Relaxed structures from a DFT study of these cases, among others:
- the reaction HCl(g) → HCl(surface, split or whole) on hydroxylated monoclinic HfO2(-111), with 2.3 terminal OH and 2.3 bridging OH per nm², after adsorbing 0.8 HCl per nm²
- the removal of one surface atom as H2O(g) on hydroxylated monoclinic HfO2(-111), with 2.3 terminal OH and 2.3 bridging OH per nm², after adsorbing 0.8 HCl per nm²
- the reaction HCl(g) → HCl(surface, split or whole) on hydroxylated monoclinic HfO2(-111), with 2.3 terminal OH and 2.3 bridging OH per nm², after adsorbing 1.5 HCl per nm²
- the removal of one surface atom as H2O(g) on hydroxylated monoclinic HfO2(-111), with 2.3 terminal OH and 2.3 bridging OH per nm², after adsorbing 1.5 HCl per nm²
- the reaction HCl(g) → HCl(surface, split or whole) on hydroxylated monoclinic HfO2(-111), with 2.3 terminal OH and 2.3 bridging OH per nm², after adsorbing 3.1 HCl per nm²
- the removal of one surface atom as HfCl4(g) on hydroxylated monoclinic HfO2(-111), with 2.3 terminal OH and 2.3 bridging OH per nm², after adsorbing 3.1 HCl per nm²
- the removal of one surface atom as H2O(g) on hydroxylated monoclinic HfO2(-111), with 2.3 terminal OH and 2.3 bridging OH per nm², after adsorbing 3.1 HCl per nm²
- the reaction HCl(g) → HCl(surface, split or whole) on hydroxylated monoclinic HfO2(-111), with 2.3 terminal OH and 2.3 bridging OH per nm², after adsorbing 4.6 HCl per nm²

They can include metastable forms and reference structures, such as a clean host or a free molecule. Learned potentials proposed many of the starting structures, and made any amorphous part.

The starting surface (H12Hf36O78), relaxed in r2SCAN+rVV10 with the first 45 atoms held:
126
Lattice="11.8704 0 0 -4.9449 11.0328 0 0 0 31" pbc="T T F"
H 5.751 0.775 2.004
H 0.148 4.439 2
H 6.411 8.122 2.001
O 6.536 0.742 2.556
O 0.933 4.409 2.553
O 7.196 8.091 2.554
H 7.313 2.317 2.789
H 1.708 5.995 2.787
H -3.897 9.674 2.787
O 7.827 3.063 3.194
O 2.221 6.74 3.193
O -3.384 10.418 3.194
O 10.59 0.437 3.717
O 4.985 4.115 3.717
O -0.62 7.793 3.717
O 4.18 0.523 3.891
O -1.425 4.201 3.891
O 4.84 7.878 3.891
O 1.743 1.992 4.309
Hf 9.5 2.307 4.263
O 8.008 5.67 4.308
Hf 3.895 5.984 4.263
O 2.403 9.348 4.307
Hf -1.71 9.662 4.263
Hf 6.26 0.164 4.485
O 8.253 0.694 4.528
Hf 3.756 2.563 4.468
Hf 0.655 3.841 4.484
O 2.648 4.372 4.528
Hf -1.849 6.241 4.467
Hf 6.92 7.519 4.484
O -2.957 8.05 4.527
Hf 4.416 9.918 4.467
Hf 0.508 0.409 4.787
Hf 6.774 4.087 4.787
Hf 1.168 7.764 4.787
O 5.817 2.115 5.188
O 0.213 5.793 5.187
O 6.478 9.47 5.187
O -0.555 2.245 5.378
O 5.71 5.923 5.378
O 0.105 9.6 5.378
O 8.502 3.201 5.729
O 2.897 6.879 5.728
O -2.708 10.556 5.728
O 3.699 2.768 6.435
O -1.906 6.444 6.435
O 4.359 10.122 6.435
O 6.613 0.147 6.788
O 1.008 3.825 6.788
O 7.273 7.502 6.788
O 0.206 0.299 6.939
O 6.471 3.977 6.939
O 0.866 7.655 6.939
Hf 5.491 1.977 7.298
Hf -0.114 5.655 7.297
Hf 6.151 9.333 7.297
Hf -0.268 2.276 7.547
Hf 5.998 5.954 7.548
Hf 0.392 9.631 7.548
O 4.225 0.413 7.619
O -1.38 4.091 7.619
O 4.885 7.769 7.619
O 9.626 1.682 7.678
O 4.02 5.359 7.678
O -1.585 9.037 7.678
Hf 8.512 3.495 7.753
Hf 2.907 7.173 7.753
Hf -2.699 10.851 7.753
Hf 8.361 0.119 7.987
Hf 2.755 3.796 7.987
Hf -2.85 7.474 7.987
O 1.77 1.794 8.357
O 8.035 5.471 8.357
O 2.43 9.149 8.357
O 7.237 1.951 8.503
O 1.631 5.629 8.503
O -3.974 9.307 8.503
O 4.55 3.008 8.848
O -1.056 6.684 8.848
O 5.21 10.362 8.848
O -0.279 2.535 9.579
O 5.987 6.213 9.578
O 0.381 9.89 9.579
O 8.802 3.524 9.925
O 3.197 7.201 9.925
O -2.407 10.879 9.925
O 2.424 3.658 10.086
O -3.181 7.336 10.085
O 3.084 11.013 10.086
Hf 1.47 1.681 10.514
Hf 7.735 5.359 10.514
Hf 2.13 9.036 10.514
O 5.594 1.392 10.739
O -0.011 5.069 10.74
O 6.255 8.747 10.741
Hf 7.59 1.926 10.807
Hf 4.493 3.212 10.812
Hf 1.984 5.604 10.807
Hf -1.112 6.889 10.812
Hf -3.621 9.282 10.807
Hf 5.153 10.567 10.812
O 0.241 0.095 11.004
Hf -1.259 3.467 11.038
O 6.507 3.772 11.004
Hf 5.006 7.145 11.038
O 0.901 7.45 11.005
Hf -0.599 10.823 11.038
O 9.662 1.568 11.406
O 4.057 5.245 11.406
O -1.548 8.923 11.405
O 3.263 1.665 11.574
O -2.342 5.342 11.574
O 3.923 9.019 11.574
O 0.417 2.712 12.101
O 6.683 6.39 12.101
O 1.078 10.068 12.101
H 0.932 3.462 12.503
H 7.197 7.139 12.503
H 1.592 10.817 12.504
O 7.302 1.336 12.732
O 1.696 5.013 12.732
O 7.961 8.69 12.732
H 8.085 1.297 13.287
H 2.479 4.977 13.287
H -3.126 8.654 13.286

The surface at one coverage (ClH13Hf36O78), relaxed in r2SCAN+rVV10 with the first 45 atoms held:
128
Lattice="11.8704 0 0 -4.9449 11.0328 0 0 0 31" pbc="T T F"
H 5.751 0.775 2.004
H 0.148 4.439 2
H 6.411 8.122 2.001
O 6.536 0.742 2.556
O 0.933 4.409 2.553
O 7.196 8.091 2.554
H 7.313 2.317 2.789
H 1.708 5.995 2.787
H -3.897 9.674 2.787
O 7.827 3.063 3.194
O 2.221 6.74 3.193
O -3.384 10.418 3.194
O 10.59 0.437 3.717
O 4.985 4.115 3.717
O -0.62 7.793 3.717
O 4.18 0.523 3.891
O -1.425 4.201 3.891
O 4.84 7.878 3.891
O 1.743 1.992 4.309
Hf 9.5 2.307 4.263
O 8.008 5.67 4.308
Hf 3.895 5.984 4.263
O 2.403 9.348 4.307
Hf -1.71 9.662 4.263
Hf 6.26 0.164 4.485
O 8.253 0.694 4.528
Hf 3.756 2.563 4.468
Hf 0.655 3.841 4.484
O 2.648 4.372 4.528
Hf -1.849 6.241 4.467
Hf 6.92 7.519 4.484
O -2.957 8.05 4.527
Hf 4.416 9.918 4.467
Hf 0.508 0.409 4.787
Hf 6.774 4.087 4.787
Hf 1.168 7.764 4.787
O 5.817 2.115 5.188
O 0.213 5.793 5.187
O 6.478 9.47 5.187
O -0.555 2.245 5.378
O 5.71 5.923 5.378
O 0.105 9.6 5.378
O 8.502 3.201 5.729
O 2.897 6.879 5.728
O -2.708 10.556 5.728
O 3.701 2.761 6.436
O -1.899 6.441 6.439
O 4.359 10.135 6.428
O 6.611 0.156 6.79
O 1.016 3.844 6.816
O 7.277 7.497 6.787
O 0.2 0.308 6.948
O 6.467 3.979 6.942
O 0.867 7.644 6.942
Hf 5.487 1.983 7.316
Hf -0.122 5.654 7.288
Hf 6.158 9.341 7.288
Hf 5.991 5.951 7.55
Hf 0.39 9.635 7.542
O 4.223 0.404 7.613
Hf -0.269 2.297 7.612
O -1.385 4.096 7.596
O 4.882 7.771 7.566
O 9.635 1.688 7.71
O 4.005 5.359 7.69
Hf 2.925 7.199 7.725
O -1.581 9.022 7.675
Hf 8.521 3.502 7.761
Hf -2.704 10.843 7.751
Hf 8.361 0.122 7.976
Hf 2.792 3.753 7.998
Hf -2.85 7.476 7.985
O 1.769 1.786 8.35
O 2.426 9.161 8.326
O 8.024 5.478 8.351
O 7.249 1.961 8.503
O -3.983 9.304 8.486
O 1.629 5.633 8.556
O 5.189 10.335 8.839
O 4.537 2.96 8.871
O -1.032 6.64 8.882
O -0.244 2.634 9.644
O 5.944 6.237 9.579
O 0.372 9.874 9.575
O 3.222 7.245 9.862
O -2.413 10.84 9.902
O 8.844 3.554 9.96
O 2.446 3.653 10.107
O -3.184 7.369 10.055
O 3.04 11.001 10.07
Hf 1.452 1.652 10.493
Hf 7.731 5.374 10.481
Hf 2.14 9.061 10.488
Hf 1.987 5.641 10.609
Hf 7.61 1.955 10.748
O 5.596 1.39 10.77
O 6.484 3.804 10.822
Hf -1.098 6.928 10.84
O 6.247 8.723 10.758
Hf -3.633 9.265 10.816
Hf 5.14 10.564 10.799
Hf 4.467 3.185 10.925
O 0.232 0.061 10.979
O 0.949 7.461 11.006
Hf -0.611 10.827 11.03
O 0.087 5.114 11.088
Hf 4.982 7.162 11.055
O 9.639 1.5 11.277
Hf -1.292 3.51 11.263
O -1.542 8.921 11.434
O 3.851 5.33 11.509
O -2.346 5.437 11.492
O 3.236 1.585 11.552
O 3.908 9.017 11.577
O 0.512 2.618 12.084
O 6.633 6.339 12.114
O 1.081 10.068 12.104
H 7.156 7.07 12.536
H 1.584 10.772 12.555
O 7.956 8.656 12.734
O 7.267 1.693 12.762
H 0.481 2.347 13.005
H 5.973 2.578 13.104
O 5.129 3.147 13.083
H 8.037 1.883 13.319
H 5.415 4.037 13.329
H -3.138 8.619 13.298
Cl 9.947 3.389 13.664

The surface at one coverage (Cl2H14Hf36O78), relaxed in r2SCAN+rVV10 with the first 45 atoms held:
130
Lattice="11.8704 0 0 -4.9449 11.0328 0 0 0 31" pbc="T T F"
H 5.751 0.775 2.004
H 0.148 4.439 2
H 6.411 8.122 2.001
O 6.536 0.742 2.556
O 0.933 4.409 2.553
O 7.196 8.091 2.554
H 7.313 2.317 2.789
H 1.708 5.995 2.787
H -3.897 9.674 2.787
O 7.827 3.063 3.194
O 2.221 6.74 3.193
O -3.384 10.418 3.194
O 10.59 0.437 3.717
O 4.985 4.115 3.717
O -0.62 7.793 3.717
O 4.18 0.523 3.891
O -1.425 4.201 3.891
O 4.84 7.878 3.891
O 1.743 1.992 4.309
Hf 9.5 2.307 4.263
O 8.008 5.67 4.308
Hf 3.895 5.984 4.263
O 2.403 9.348 4.307
Hf -1.71 9.662 4.263
Hf 6.26 0.164 4.485
O 8.253 0.694 4.528
Hf 3.756 2.563 4.468
Hf 0.655 3.841 4.484
O 2.648 4.372 4.528
Hf -1.849 6.241 4.467
Hf 6.92 7.519 4.484
O -2.957 8.05 4.527
Hf 4.416 9.918 4.467
Hf 0.508 0.409 4.787
Hf 6.774 4.087 4.787
Hf 1.168 7.764 4.787
O 5.817 2.115 5.188
O 0.213 5.793 5.187
O 6.478 9.47 5.187
O -0.555 2.245 5.378
O 5.71 5.923 5.378
O 0.105 9.6 5.378
O 8.502 3.201 5.729
O 2.897 6.879 5.728
O -2.708 10.556 5.728
O 3.705 2.779 6.444
O -1.895 6.462 6.43
O 4.363 10.129 6.43
O 6.617 0.175 6.816
O 1.026 3.835 6.806
O 7.274 7.506 6.783
O 0.2 0.303 6.944
O 6.472 3.971 6.946
O 0.862 7.655 6.952
Hf 5.468 1.987 7.308
Hf -0.102 5.663 7.292
Hf 6.147 9.339 7.312
Hf -0.27 2.284 7.544
O -1.384 4.097 7.543
Hf 5.995 5.962 7.54
O 4.212 0.413 7.582
O 4.876 7.763 7.58
Hf 0.392 9.658 7.599
O 9.618 1.687 7.7
Hf 8.53 3.525 7.724
O 4.021 5.351 7.695
Hf 2.905 7.177 7.743
O -1.571 9.033 7.712
Hf -2.693 10.845 7.76
Hf 8.396 0.084 7.989
Hf 2.781 3.784 8.022
Hf -2.85 7.472 7.977
O 1.759 1.798 8.346
O 8.034 5.488 8.324
O 2.426 9.155 8.329
O 1.627 5.63 8.539
O -3.969 9.3 8.492
O 7.236 1.962 8.552
O 4.553 2.938 8.909
O -1.078 6.628 8.857
O 5.182 10.296 8.868
O -0.311 2.612 9.571
O 6.006 6.267 9.562
O 0.421 10.008 9.632
O 8.841 3.581 9.856
O 3.199 7.212 9.881
O -2.374 10.863 9.928
O 2.403 3.688 10.111
O -3.206 7.339 10.08
O 3.103 11.021 10.099
Hf 1.458 1.679 10.451
Hf 7.747 5.393 10.477
Hf 2.124 9.034 10.478
Hf 7.58 1.978 10.603
O 0.204 0.128 10.758
Hf 1.998 5.63 10.756
Hf -1.118 6.893 10.816
O 6.267 8.766 10.808
Hf -3.6 9.313 10.752
Hf 4.497 3.253 10.946
O 6.547 3.801 10.942
O 0.014 5.058 10.864
O 0.9 7.43 10.928
Hf 5.123 10.559 10.92
Hf 4.998 7.177 11.026
O 5.703 1.435 11.122
Hf -1.289 3.494 11.056
Hf -0.626 10.854 11.242
O 4.05 5.293 11.334
O -1.559 8.865 11.332
O 3.234 1.675 11.423
O 9.449 1.669 11.497
O -2.36 5.346 11.574
O 3.898 8.962 11.55
O 0.326 2.571 12.123
O 6.673 6.379 12.103
O 1.167 9.954 12.074
H 7.174 7.044 12.601
H 0.835 3.205 12.663
O -3.911 9.184 12.78
H 1.18 9.731 13.008
H 6.657 10.043 13.103
O 5.801 10.595 13.064
O 4.477 3.266 13.227
H 11.016 0.469 13.265
Cl 1.818 5.171 13.264
H -3.14 9.364 13.334
H 3.819 3.924 13.523
H 4.188 2.399 13.566
Cl -1.137 10.94 13.714

The surface at one coverage (Cl4H16Hf36O78), relaxed in r2SCAN+rVV10 with the first 45 atoms held:
134
Lattice="11.8704 0 0 -4.9449 11.0328 0 0 0 31" pbc="T T F"
H 5.751 0.775 2.004
H 0.148 4.439 2
H 6.411 8.122 2.001
O 6.536 0.742 2.556
O 0.933 4.409 2.553
O 7.196 8.091 2.554
H 7.313 2.317 2.789
H 1.708 5.995 2.787
H -3.897 9.674 2.787
O 7.827 3.063 3.194
O 2.221 6.74 3.193
O -3.384 10.418 3.194
O 10.59 0.437 3.717
O 4.985 4.115 3.717
O -0.62 7.793 3.717
O 4.18 0.523 3.891
O -1.425 4.201 3.891
O 4.84 7.878 3.891
O 1.743 1.992 4.309
Hf 9.5 2.307 4.263
O 8.008 5.67 4.308
Hf 3.895 5.984 4.263
O 2.403 9.348 4.307
Hf -1.71 9.662 4.263
Hf 6.26 0.164 4.485
O 8.253 0.694 4.528
Hf 3.756 2.563 4.468
Hf 0.655 3.841 4.484
O 2.648 4.372 4.528
Hf -1.849 6.241 4.467
Hf 6.92 7.519 4.484
O -2.957 8.05 4.527
Hf 4.416 9.918 4.467
Hf 0.508 0.409 4.787
Hf 6.774 4.087 4.787
Hf 1.168 7.764 4.787
O 5.817 2.115 5.188
O 0.213 5.793 5.187
O 6.478 9.47 5.187
O -0.555 2.245 5.378
O 5.71 5.923 5.378
O 0.105 9.6 5.378
O 8.502 3.201 5.729
O 2.897 6.879 5.728
O -2.708 10.556 5.728
O 3.702 2.781 6.433
O -1.885 6.482 6.429
O 4.371 10.141 6.436
O 6.635 0.172 6.815
O 1.014 3.834 6.801
O 7.289 7.516 6.804
O 0.198 0.294 6.943
O 6.464 3.968 6.957
O 0.877 7.675 6.966
Hf 5.475 1.986 7.296
Hf -0.121 5.677 7.313
Hf 6.163 9.324 7.288
O 4.207 0.415 7.533
Hf -0.279 2.289 7.539
O -1.394 4.092 7.527
O 4.877 7.761 7.54
Hf 5.991 5.974 7.585
Hf 0.401 9.671 7.599
O 9.618 1.672 7.689
Hf 8.524 3.513 7.723
O 4.022 5.349 7.712
O -1.562 9.045 7.749
Hf -2.687 10.864 7.745
Hf 2.922 7.189 7.752
Hf 8.411 0.087 8.015
Hf 2.768 3.78 7.989
Hf -2.806 7.454 8
O 1.729 1.804 8.332
O 8.038 5.484 8.303
O 2.447 9.186 8.363
O 1.633 5.63 8.51
O -3.963 9.31 8.528
O 7.216 1.941 8.551
O 4.506 2.894 8.892
O -1.094 6.573 8.894
O 5.2 10.23 8.866
O -0.348 2.607 9.578
O 5.998 6.302 9.607
O 0.46 10.119 9.617
O 8.855 3.522 9.832
O 3.237 7.205 9.885
O -2.389 10.932 9.898
O 2.345 3.668 10.079
O -3.19 7.351 10.093
O 8.214 0.11 10.201
Hf 1.424 1.699 10.447
Hf 7.743 5.383 10.426
Hf 2.11 9.041 10.474
Hf 7.483 2.029 10.614
Hf 1.993 5.654 10.66
O 0.879 7.478 10.726
Hf -3.572 9.322 10.664
O 0.209 0.089 10.802
O 6.473 3.81 10.799
Hf 4.43 3.244 10.904
O 0.049 5.09 10.945
O 6.323 8.693 10.944
Hf 5.208 10.356 10.897
Hf -1.136 6.946 10.968
O 5.665 1.443 11.129
Hf -1.282 3.613 11.057
Hf 4.962 7.098 11.233
Hf -0.645 10.883 11.23
O 3.977 5.219 11.276
O -1.601 8.967 11.257
O 3.186 1.694 11.469
O -2.39 5.332 11.504
O 3.888 8.924 11.505
O 9.106 2.262 11.978
O 6.775 6.261 12.037
O 0.217 2.538 12.108
O 1.121 9.928 12.075
H 9.314 1.682 12.735
H -0.017 1.856 12.757
O 1.896 5.747 12.837
O -3.683 9.382 12.876
H 6.972 6.248 12.975
H 1.017 9.549 12.956
O 4.708 3.316 13.174
H 1.057 6.13 13.214
H 2.675 6.12 13.318
H -2.876 9.697 13.346
H 7.404 9.795 13.286
Cl 5.449 10.994 13.382
Cl -0.697 7.023 13.477
H 4.525 4.159 13.616
H 4.311 2.586 13.674
Cl -1.154 10.93 13.726
Cl 4.502 6.922 13.76

The surface at one coverage (Cl6H18Hf36O78), relaxed in r2SCAN+rVV10 with the first 45 atoms held:
138
Lattice="11.8704 0 0 -4.9449 11.0328 0 0 0 31" pbc="T T F"
H 5.751 0.775 2.004
H 0.148 4.439 2
H 6.411 8.122 2.001
O 6.536 0.742 2.556
O 0.933 4.409 2.553
O 7.196 8.091 2.554
H 7.313 2.317 2.789
H 1.708 5.995 2.787
H -3.897 9.674 2.787
O 7.827 3.063 3.194
O 2.221 6.74 3.193
O -3.384 10.418 3.194
O 10.59 0.437 3.717
O 4.985 4.115 3.717
O -0.62 7.793 3.717
O 4.18 0.523 3.891
O -1.425 4.201 3.891
O 4.84 7.878 3.891
O 1.743 1.992 4.309
Hf 9.5 2.307 4.263
O 8.008 5.67 4.308
Hf 3.895 5.984 4.263
O 2.403 9.348 4.307
Hf -1.71 9.662 4.263
Hf 6.26 0.164 4.485
O 8.253 0.694 4.528
Hf 3.756 2.563 4.468
Hf 0.655 3.841 4.484
O 2.648 4.372 4.528
Hf -1.849 6.241 4.467
Hf 6.92 7.519 4.484
O -2.957 8.05 4.527
Hf 4.416 9.918 4.467
Hf 0.508 0.409 4.787
Hf 6.774 4.087 4.787
Hf 1.168 7.764 4.787
O 5.817 2.115 5.188
O 0.213 5.793 5.187
O 6.478 9.47 5.187
O -0.555 2.245 5.378
O 5.71 5.923 5.378
O 0.105 9.6 5.378
O 8.502 3.201 5.729
O 2.897 6.879 5.728
O -2.708 10.556 5.728
O 3.714 2.788 6.431
O -1.891 6.466 6.431
O 4.374 10.143 6.431
O 6.624 0.175 6.803
O 1.019 3.853 6.804
O 7.284 7.53 6.804
O 0.194 0.29 6.949
O 6.46 3.967 6.949
O 0.854 7.645 6.948
Hf 5.488 1.991 7.309
Hf -0.117 5.669 7.308
Hf 6.148 9.346 7.309
O 4.214 0.411 7.538
O -1.391 4.088 7.538
O 4.875 7.766 7.538
Hf -0.273 2.297 7.553
Hf 5.992 5.974 7.553
Hf 0.387 9.652 7.553
O 9.633 1.677 7.713
Hf 8.533 3.506 7.739
O 4.027 5.355 7.713
Hf 2.927 7.183 7.739
O -1.578 9.032 7.713
Hf -2.678 10.861 7.739
Hf 8.39 0.094 7.992
Hf 2.785 3.772 7.992
Hf -2.82 7.449 7.992
O 1.753 1.805 8.278
O 8.019 5.482 8.278
O 2.414 9.16 8.278
O 7.255 1.96 8.536
O 1.65 5.638 8.536
O -3.955 9.315 8.536
O 4.502 2.896 8.888
O -1.103 6.573 8.887
O 5.162 10.251 8.887
O -0.267 2.626 9.585
O 5.998 6.304 9.585
O 0.393 9.982 9.585
O 8.867 3.644 9.925
O 3.261 7.321 9.925
O -2.344 10.999 9.925
O 2.384 3.627 10.093
O -3.221 7.305 10.093
O 3.044 10.982 10.093
Hf 1.413 1.705 10.392
Hf 7.679 5.382 10.392
Hf 2.073 9.06 10.392
O 0.22 0.087 10.714
Hf 7.575 1.949 10.662
O 6.485 3.765 10.714
Hf 1.97 5.627 10.662
O 0.88 7.442 10.714
Hf -3.635 9.305 10.662
O 5.601 1.375 10.942
Hf 4.511 3.292 10.919
O -0.004 5.053 10.942
Hf -1.094 6.969 10.919
O 6.261 8.73 10.942
Hf 5.172 10.647 10.919
O 9.59 1.576 11.182
Hf -1.271 3.462 11.21
O 3.985 5.253 11.182
Hf 4.994 7.139 11.21
O -1.62 8.931 11.182
Hf -0.611 10.817 11.21
O 3.146 1.7 11.684
O 9.411 5.377 11.684
O 3.806 9.055 11.684
O 0.44 2.497 12.065
O 6.706 6.175 12.065
O 1.101 9.852 12.065
H 3.129 1.766 12.655
H 9.394 5.443 12.655
H 3.789 9.121 12.655
O 7.498 1.928 12.831
O 1.893 5.605 12.831
O -3.712 9.283 12.831
H 0.244 2.025 12.884
H 6.509 5.702 12.884
H 0.904 9.38 12.884
H 6.676 2.289 13.248
H 1.071 5.967 13.248
H 7.336 9.644 13.248
H 8.29 2.235 13.329
H 2.685 5.912 13.329
H -2.921 9.589 13.329
Cl 4.925 3.368 13.439
Cl -0.681 7.045 13.438
Cl 5.585 10.723 13.438
Cl 10.007 3.41 13.681
Cl 4.402 7.088 13.681
Cl -1.203 10.765 13.681

The surface at one coverage (Cl8H20Hf36O78), relaxed in r2SCAN+rVV10 with the first 45 atoms held:
142
Lattice="11.8704 0 0 -4.9449 11.0328 0 0 0 31" pbc="T T F"
H 5.751 0.775 2.004
H 0.148 4.439 2
H 6.411 8.122 2.001
O 6.536 0.742 2.556
O 0.933 4.409 2.553
O 7.196 8.091 2.554
H 7.313 2.317 2.789
H 1.708 5.995 2.787
H -3.897 9.674 2.787
O 7.827 3.063 3.194
O 2.221 6.74 3.193
O -3.384 10.418 3.194
O 10.59 0.437 3.717
O 4.985 4.115 3.717
O -0.62 7.793 3.717
O 4.18 0.523 3.891
O -1.425 4.201 3.891
O 4.84 7.878 3.891
O 1.743 1.992 4.309
Hf 9.5 2.307 4.263
O 8.008 5.67 4.308
Hf 3.895 5.984 4.263
O 2.403 9.348 4.307
Hf -1.71 9.662 4.263
Hf 6.26 0.164 4.485
O 8.253 0.694 4.528
Hf 3.756 2.563 4.468
Hf 0.655 3.841 4.484
O 2.648 4.372 4.528
Hf -1.849 6.241 4.467
Hf 6.92 7.519 4.484
O -2.957 8.05 4.527
Hf 4.416 9.918 4.467
Hf 0.508 0.409 4.787
Hf 6.774 4.087 4.787
Hf 1.168 7.764 4.787
O 5.817 2.115 5.188
O 0.213 5.793 5.187
O 6.478 9.47 5.187
O -0.555 2.245 5.378
O 5.71 5.923 5.378
O 0.105 9.6 5.378
O 8.502 3.201 5.729
O 2.897 6.879 5.728
O -2.708 10.556 5.728
O 3.717 2.785 6.428
O -1.894 6.46 6.43
O 4.367 10.14 6.429
O 6.614 0.174 6.807
O 1.026 3.842 6.808
O 7.282 7.523 6.793
O 6.466 3.978 6.948
O 0.852 7.652 6.943
O 0.199 0.286 6.959
Hf 5.485 1.996 7.309
Hf -0.106 5.659 7.29
Hf 6.144 9.342 7.304
O -1.379 4.085 7.533
O 4.872 7.768 7.538
O 4.206 0.41 7.563
Hf -0.261 2.29 7.578
Hf 5.988 5.976 7.555
Hf 0.376 9.656 7.561
O 9.641 1.677 7.717
Hf 8.543 3.512 7.737
O 4.025 5.37 7.716
Hf 2.919 7.199 7.738
O -1.589 9.016 7.701
Hf -2.688 10.837 7.75
Hf 8.386 0.101 7.984
Hf 2.793 3.78 7.989
Hf -2.833 7.445 7.988
O 1.792 1.781 8.299
O 8.023 5.494 8.294
O 2.391 9.173 8.292
O 7.264 1.968 8.521
O 1.644 5.662 8.523
O -3.989 9.283 8.548
O 4.524 2.928 8.872
O -1.096 6.561 8.869
O 5.153 10.243 8.883
O -0.244 2.622 9.591
O 6.014 6.331 9.593
O 0.332 9.96 9.608
O 8.89 3.639 9.908
O 3.247 7.325 9.925
O -2.369 10.832 9.941
O 2.378 3.679 10.055
O -3.137 7.345 10.124
O 3.056 10.998 10.081
Hf 1.49 1.681 10.411
Hf 7.678 5.369 10.4
Hf 2.034 9.086 10.404
Hf 7.611 1.984 10.645
O 0.198 0.093 10.708
O 6.503 3.784 10.723
Hf 1.997 5.641 10.651
O 0.863 7.449 10.733
Hf -3.701 9.307 10.696
O 5.669 1.419 10.918
Hf 4.476 3.263 10.919
O -0.006 5.065 10.931
Hf -1.058 6.843 10.873
Hf 5.15 10.646 10.898
O 6.239 8.749 10.966
O 9.609 1.575 11.187
Hf -1.233 3.405 11.231
O 3.983 5.264 11.203
Hf 4.975 7.124 11.216
Hf -0.601 10.98 11.215
O 3.234 1.711 11.443
O -1.604 8.912 11.465
O 9.412 5.312 11.681
O 3.778 9.046 11.681
O 0.508 2.533 12.02
O 1.104 9.955 12.029
O 6.736 6.218 12.06
H -1.458 8.799 12.429
H 9.421 5.415 12.65
H 3.762 9.083 12.654
O 7.545 1.958 12.82
O 1.894 5.653 12.822
H 6.57 5.782 12.905
O -3.765 9.458 12.88
H 0.781 2.55 12.956
H 1.342 9.996 12.969
H 6.726 2.313 13.247
H 8.339 2.263 13.318
H 2.687 5.934 13.333
H 1.078 5.994 13.258
H 7.242 9.765 13.258
Cl 4.976 3.384 13.449
H -3.037 9.917 13.366
Cl -0.769 6.962 13.467
Cl 5.466 10.729 13.476
Cl 10.075 3.386 13.701
Cl 4.44 7.087 13.689
Cl -1.198 10.844 13.666
H 3.017 2.783 14.356
H 3.596 10.4 14.568
Cl 1.817 2.733 14.87
Cl 2.382 10.114 14.96
